Calculated properties

- H2As2ZrO6 (P-3m1): HSE06+D3 average volume per atom 14.0 Å³ per atom
- YPdCu4 (R3m), on the lattice of YPdAu4: PBEsol (remark: without LO-TO splitting) highest Γ-point phonon frequency 180 1/cm
- rutile SnO2 (P42/mnm), +2.4% biaxial strain in the (110) plane: PET-OMAD-S (machine-learned potential) energy relative to the unstrained structure 19.84 meV atom⁻¹, direction-averaged in-plane stress σip (positive for tension) 10.36 GPa
- ordered In₀.₅Ga₀.₅S₀.₇₅Se₀.₂₅ (#160), (0001) biaxial strain, ε = +2%: r2SCAN+D3(BJ) strain perpendicular to the (0001) plane -1.327 %
- Zr₂BiSb (#160), -2.25% strain applied along the [0001] axis: PBEsol (remark: without LO-TO splitting) highest Γ-point phonon frequency 223 1/cm
- MoAu2 (Fd-3m): EAM (force field) softest optical mode frequency at q = 0 (negative if unstable) 19.92 1/cm
- PbZn3Se4 (P-43m): HSE06 softest optical mode frequency at q = 0 (negative if unstable) 45.98 1/cm
- Ca₃Ag₂Cu (#65): WC density of electronic states g(E) within roughly 0.2 eV on either side of the Fermi level 0.739 states/eV per atom
- In2GaP3 (P3m1), -2.25% biaxial strain in the (0001) plane: vdW-DF2 average volume per atom 25.6 Å³ per atom
- Cu2ZnGeS3Te (Cm): PBEsol (remark: doubtful: the gap is so narrow that the bands may be crossed or inverted) theoretical lowest direct bandgap 0.085 eV
- ZrRuAg₂ (#139): PBEsol ρ(300 K) 18.9 μΩ·cm
- TiZn₂Ge (#12): r2SCAN+D3(BJ)-ATM average volume per atom 14.5 Å³ per atom
- La₆Al₂CO (#225): HSE06 (remark: doubtful: it includes the strain energy of another functional's geometry) formation enthalpy -0.91 eV atom⁻¹
- CsLiHgTe₂ (#67): PET-MAD-S 1.6 (machine-learned potential) formation enthalpy -0.91 eV atom⁻¹
- CoAlCu (I4mm): MACE-MPA-0 (machine-learned potential) (remark: without LO-TO splitting) highest Γ-point phonon frequency 284 1/cm
- SnGe₄C (#119), pressurized to 3 GPa: HISS density of electronic states g(E) within roughly 0.2 eV on either side of the Fermi level 0.025 states/eV per atom